Calculated properties

When a gain peak (mostly the rock of CH3 bonded to N; the lower in wavenumber of 2 such) in the infrared difference spectrum (after less before, reacting groups only, field normal to the surface, 20 cm-1 line width) of the step O-H* + SiMe3(NMe2) → O-SiMe2(NMe2)* + CH4 on amorphous SiO2 with a surface OH density of 4.1 nm⁻² (cell area 1.5 nm²) is calculated with r2SCAN+rVV10 (remark: such values missed their lab check in r2SCAN+rVV10; one small patch, and a learned potential made the glass; noisy force constants; the product may have lower forms), the harmonic frequency ω is 1189 cm⁻¹. When the band of the wag of H bonded to two Si (one mode per cell) at the reacting site after the step Si2H5* → SiH* + SiH4(g) (at two bonded surface atoms (Si-Si2H5 and Si-H)) on Si(110) surface with all other sites capped by H (cell area 1.3 nm²) is calculated with r2SCAN+rVV10 (remark: the product may have lower forms), the harmonic frequency ω is 705 cm⁻¹ and the harmonic wavenumber ν̃ of the deuterated analogue (D instead of H) is 509 cm⁻¹. We ran DFT (PBEsol) on the band of the antisymmetric Mo-F stretch of F bonded to Mo (mixed with the wag of NH2 bonded to Si; motion of the slab's own bonds; 5 modes per cell) at the reacting site before the step N-MoF5* + NH3 → N-MoF4(NH2)* + HF (earlier: MoF6 binds at N-H and loses F as HF; one surface proton had also moved) on NH2/NH-terminated β-Si3N4(0001) (6.0 NH2 nm⁻², 6.0 NH nm⁻²) (cell area 1.5 nm²) (remark: such values missed their lab check in r2SCAN+rVV10; less sure, as it couples to atoms that were held) and found that its intensity-weighted ⟨ν̃_harm⟩ is 546 cm⁻¹. We ran HSE06 at r2SCAN's lattice on the S_O–H_i complex in monoclinic hafnium oxide (P21/c) (charge -1, at a 3-fold site of O, C1 symmetry, local vibrational mode: the 2nd highest of 3) and found that its harmonic frequency ω is 1203 cm⁻¹. When the band of the Mo-O stretch of O bonded to Al and Mo (one mode per cell) at the reacting site after the step O-H* + MoF6 → O-MoF5* + HF on OH-terminated α-Al2O3(0001) with 15.3 bridging OH nm⁻² (cell area 1.4 nm²) is calculated with DFT (PBEsol) (remark: such values missed their lab check in r2SCAN+rVV10; the product may have lower forms), the harmonic frequency ω is 853 cm⁻¹. We ran ωB97X-D3(BJ) on gaseous BFBr2 (name: dibromofluoroborane) and found that its vibrational wavenumber in the harmonic approximation (mode 1 out of 6, lowest first) is 170 cm⁻¹, its vibrational wavenumber in the harmonic approximation (mode 2 out of 6, lowest first) is 302 cm⁻¹, its vibrational wavenumber in the harmonic approximation (mode 3 out of 6, lowest first) is 429 cm⁻¹, its vibrational wavenumber in the harmonic approximation (mode 4 out of 6, lowest first) is 475 cm⁻¹, its vibrational wavenumber in the harmonic approximation (mode 5 out of 6, lowest first) is 893 cm⁻¹ and its vibrational wavenumber in the harmonic approximation (mode 6 out of 6, lowest first) is 1329 cm⁻¹. When O_i in monoclinic zirconia (charge 0, at a 3-fold site of O, C1 symmetry, local vibrational mode: the only one, mainly a stretch of O-O) is calculated with HSE06 at r2SCAN's lattice (remark: its lab check passed, but had no case like this), the harmonic frequency ω is 1008 cm⁻¹. We ran PBEsol at r2SCAN's lattice on Al on Ga's site next to interstitial H in InGaZnO4 (P2/m) (Ga and Zn ordered in rows, charge +1, C1 but nearly Cs symmetry, local vibrational mode: the 2nd highest of 4, a bend or wag of H across its bond to O) and found that its harmonic frequency ω is 819 cm⁻¹.